Calculated properties

At the LDA level, the (001) surface of HfPdAu2 (Pmmn, no. 59) (5.0 Å thick film) (remark: doubtful: it includes the strain energy of another functional's geometry) shows a surface energy of 1.7 J/m2. At the PBEsol level, CaPdAlSi2 (I-4m2) shows a formation energy of -0.7 eV/atom. According to HSE06, Ge at the C position (next to 6 Ti) in Ti3TaC2 (R-3m, no. 166) (1-in-8 replacement) has a substitution energy of 3.8 eV. According to r²SCAN+SOC, the (110) surface of ordered W0.5Mo0.5Pd2 (P4/mmm, no. 123) (7.7 Å thick film) has a density of states within about 0.2 eV of the Fermi level of 0.783 states/eV per atom.